DFT results

At the r2SCAN level, wurtzite Al0.75Sc0.25N with Ge on 12.5% of the cation sites and compensating vacancies on 4.17% of the cation sites (stress-free, one quasi-random Al28Sc12Ge6N48 cell, single domain) (remark: the same calculation in r2SCAN+rVV10 missed its lab check) shows a piezoelectric strain constant d33 of 12.4 pm/V, a piezoelectric strain constant d31 of -4.0 pm/V, a piezoelectric strain constant d15 of -2.7 pm/V and an effective thin-film piezoelectric constant d33,f, clamped in plane, along c of 8.91 pm/V.
At the B2GP-PLYP-D3(BJ)//ωB97X-D3(BJ) level, the gas-phase dissociative electron attachment e⁻ + BCl2(StBu) → BCl2⁻ + StBu (remark: not checked against measurements) shows a 0 K thermochemical threshold energy of 3.15 eV.
At the LDA level, lutetium and niobium co-doped tetragonal-phase ZrO2 (P42/nmc), at 3.12% and 3.12% of cation sites, respectively (fully relaxed Zr30LuNbO64 supercell, one special quasi-random structure) (remark: the same calculation in r2SCAN+rVV10 missed its lab check) shows a ΔE relative to the polar Pca2_1 phase of 8.2 meV per formula unit.
At the transition-state theory on rev-vdW-DF2//r²SCAN+rVV10 level, the reaction [C2H5S2]* + MoO2Cl2 → Cl* + [C2H5S2]MoO2Cl at a full inhibitor layer of 1,2-ethanedithiol (bound by ethanedithiol + OH* → C2H5S2* + H2O; 2.7 per nm²) on amorphous Al2O3 with 7.2 OH/nm² (1.11 nm² surface unit cell, gas-phase pressure of 10 Pa) (remark: not checked against measurements; an unconfirmed saddle; in the adsorbed product the ligand only bridges to the surface; one patch of a glass that a learned potential made; the separated products may be too high; the slab has a lower form; with estimated vibrations) shows a log10(r_net / s⁻¹) per site at 250 °C, competing reactions neglected of 1.9, a log10(r_net / s⁻¹) per site at 400 °C, competing reactions neglected of 1.1 and a log10(r_net / s⁻¹) per site at 550 °C, competing reactions neglected of 0.7.
At the LAK with a full core hole on r²SCAN geometries level, an O atom (of a hydroxyl; neighbours Zn at 1.95 Å (which has 4 O), In at 2.11 Å (6 O), In at 2.41 Å (6 O); H at 0.979 Å; 0.98 Å from the defect) at interstitial H (charge +1; as a hydroxyl; nearest metals Zn at 2.3 Å, Zn at 2.5 Å, In at 2.5 Å, In at 2.6 Å and In at 2.8 Å) in amorphous InGaZnO4 (1 eV broadening, energy scale calibrated to ZnO's measured peak) (remark: not checked against measurements; a learned potential made the glass) shows an O K-edge σ_abs at peak 1 of 3 of 1.20 Mb, an O K-edge XANES peak height (absolute cross section, 2nd of 3 peaks) of 0.82 Mb and an absolute height of the 3rd of 3 oxygen K-edge absorption peaks of 0.60 Mb.
According to ωB97M-V//r²SCAN+rVV10, the reaction CF3COOH → O2CCF3* + H* (opening one of the surface's Si-O bonds) on amorphous SiO2 with 4.1 OH/nm² (1.45 nm² periodic slab model) (remark: r2SCAN+rVV10 missed its lab check on barriers; a lower path may exist; one patch of a glass that a learned potential made; the slab has a lower form) has a surface reaction barrier starting from the adsorbed state of 1.53 eV and an apparent activation energy relative to the separated reactants of 0.55 eV.
According to r²SCAN+rVV10, As in place of N at the 180° domain wall on (21-30) in wurtzite GaN (an IDB* with a kink every 2½ cells, whose step moves those kinks, charge 0, one defect per 87 Å² of wall) has a distance from As to its nearest bonded neighbour at the lowest-energy domain-wall site of 2.25 Å, a net Bader charge of As at its preferred position at the wall of -1.03 e, a shortest bond length of As in the energetically favored domain of 2.25 Å and a q_Bader(As) in the preferred domain of -1.03 e.
At the PBEsol ΔSCF on r²SCAN+rVV10 geometries level, a C atom (bonded to H, 2 C and Mg; one of 5 alike) of intact adsorbed MgCp2 on Ru(0001), with a quarter layer of O in hcp hollows (2×2) (coverage 0.99 per nm²) (remark: not checked against measurements; partly dissociated, with a bond stretched by over 18%) shows a core-level C 1s binding-energy shift (relative to C bonded to H, 2 C and Mg in gaseous MgCp2, after adding the adsorbate-free surface's work function) of -0.56 eV.
At the rev-vdW-DF2 level, SiIN(CH3)2(ads) → SiN(CH3)2(ads) + I(ads) on hexagonal MoSi2(10-11) (Si termination) (remark: not checked against measurements; the surface itself rearranges) shows a reaction energy E_rxn, non-interacting separate adsorbates of -0.42 eV.
At the HSE06 level, a substitutional zirconium impurity at the boron site (Zr_B) in zinc-blende boron phosphide (remark: unreliable, as a larger cell changes the relaxation energy greatly; this method missed its lab check on levels) shows an average phonon energy for hole capture in charge state 0 of 23 meV.
According to r2SCAN, Si on Hf's site in a stack of monoclinic HfO2(010) between TiN(001) electrodes with 7.5 more O per nm² (3.4 Å from the electrode's outer plane at interface 1, in the monoclinic HfO2, at a site bonded to 7 O, 9.4×10¹³ per cm²) (remark: one site in one model; the defect moves or rebonds away from this site; includes a wider rearrangement of the stack; not checked against measurements) has a formation energy at the electrode Fermi level, referenced to Si and hcp Hf of 3.61 eV.
At the HSE06 level, an O vacancy near the interface of amorphous Al2O3 on amorphous InGaZnO4 (2.0 Å into the amorphous Al2O3 from interface 1, at a site bonded to 2 Al + 1 In) (remark: one site in one model; a metastable level; this method missed its lab check; includes rebonding) shows a vertical charge transition level above the VBM of amorphous InGaZnO4 (charge 0 → +1) of 0.56 eV, a relaxation energy after the vertical transition from charge 0 to +1 of 1.80 eV and a configuration coordinate displacement ΔQ for the +1/0 transition of 15.0 amu^½ Å.